First-principles data

Task: estimate the DSH result for kyanite (Al2SiO5).
Answer: calculated largest gap near EF 9.836 eV and calculated energy of the lowest unoccupied state relative to the highest occupied state 9.836 eV
Measurements on it find a band gap of 9.4 eV (kyanite, 300 K, normal-incidence specular reflectance).

Q: What does HSE06 give for the point defect S(Br) in Fr2LuAgBr6 (No. 139) (1 of 18 replaced)?
A: The calculated largest gap near EF is 3.382 eV, the calculated energy of the lowest unoccupied state relative to the highest occupied state is 0.000 eV, the net spin magnetization integrated over the cell is 1 Bohr magnetons and the maximum atom-resolved spin moment is 0.642 Bohr magnetons.

Q: What does GGA-PBEsol give for K2YScTe4 (P2/m)?
A: The calculated largest gap near EF is 0.857 eV and the calculated energy of the lowest unoccupied state relative to the highest occupied state is 0.857 eV.

Task: estimate the HSE06 result for the point defect S(As) (site 4 of 7) in In8PAs7 (No. 8) (1 of 21 replaced).
Answer: calculated largest gap near EF 0.226 eV and calculated energy of the lowest unoccupied state relative to the highest occupied state 0.000 eV

Q: What does TASK give for La2WO6 (P21/c)?
A: The calculated largest gap near EF is 4.297 eV and the calculated energy of the lowest unoccupied state relative to the highest occupied state is 4.297 eV.

Task: estimate the BEEF-vdW result for the point defect F(O) (site 3 of 4) in Be2La2O5 (No. 15) (1 of 20 replaced).
Answer: calculated largest gap near EF 3.921 eV and calculated energy of the lowest unoccupied state relative to the highest occupied state 0.000 eV

Q: What does rVV10 give for the neutral point defect V(In) (site 3 of 4) in In4Ga4Se7Te (No. 6) (32-atom supercell)?
A: The calculated largest gap near EF is 0.287 eV and the calculated energy of the lowest unoccupied state relative to the highest occupied state is 0.000 eV.

Task: estimate the LDA result for Zn substituting for Si in Cu2CdSiSe4 (Pmn21) (1 in 4).
Answer: calculated largest gap near EF 0.436 eV and calculated energy of the lowest unoccupied state relative to the highest occupied state 0.000 eV